DFT results

We ran HSE06 on Ge2YZn2 (space group #164) and found that its calculated electronic band gap is 0.00 eV. We ran r2SCAN on HfO3Zn (space group #161) and found that its calculated electronic band gap is 4.24 eV.